Computed values

We ran DFT-PBEsol on a bromine atom occupying an iodine lattice site in cubic antiperovskite IK₃O (substitution level 1/7) and found that its a is 5.228 Å, its average nearest-neighbor distance at the 12-coordinate dopant site is 3.659 Å and its change in average atomic volume is -0.829 %. When B substituting for Si in Li2SiO3 in Cmc21 (1 in 6) is calculated with DFT-PBEsol, the energy of substitution is 3.53 eV. When a platinum atom occupying a niobium lattice site in ζ-Nb₂O₅ (substitution level 1/8) is calculated with DFT-PBEsol, the total magnetic moment per cell is 1 Bohr magnetons and the largest atomic spin magnetic moment is 0.276 Bohr magnetons. When an indium atom occupying a tin lattice site (next to 3 Au and 3 Cu) in AuCu₂Sn₃ in P6₃/mmc (substitution level 1/18) is calculated with DFT-PBEsol, the a is 4.176 Å, the unit-cell parameter c is 15.57 Å, the average nearest-neighbor distance at the 6-coordinate dopant site is 2.762 Å and the change in average atomic volume is -0.185 %. We ran mBEEF on a (010) slab of CuGeHf₂ (thickness ≈ 8 Å, indices referred to the ordered cell) and found that its average DOS within approximately ±0.2 eV of the Fermi level is 0.693 states/eV per atom. We ran DFT (r2SCAN) on a neutral silicon-site vacancy in ordered Ge₀.₉₃₇₅Si₀.₀₆₂₅ in Cm (supercell of 64 atoms, under germanium-rich conditions) (remark: doubtful: the k-mesh, or the interpolation on it, may be too coarse) and found that its formation energy E_f is 3.00 eV. When In₂N₃Sc in P-3m1 is calculated with DFT (r2SCAN), the electron effective mass is 0.18 m_0. We ran DFT (r2SCAN) on a phosphorus atom occupying a nitrogen lattice site in antiperovskite InNNi₃ (25% P-doped) and found that its average DOS within approximately ±0.4 eV of the Fermi level is 0.417 states/eV per atom. We ran hybrid DFT (HSE06) on NaCa3Bi2H in Immm and found that its calculated bandgap is 1.47 eV. We ran DFT (r2SCAN) on Cd₄S₃SnTe₂ in R3m and found that its a is 4.085 Å, its unit-cell parameter c is 49.93 Å, its density is 6.349 g cm⁻³, its average nearest-neighbor distance is 2.836 Å and its minimum nearest-neighbour distance is 2.746 Å. We ran DFT (r2SCAN) on a neutral strontium-site vacancy in Co₂SrZn₃ in P6/mmm (vs. pure elements, 36 atoms/cell) and found that its formation energy E_f is 1.04 eV. We ran vdW-DF-cx on InLa₂Pt₂ in P4/mbm and found that its calculated bandgap is 0.00 eV.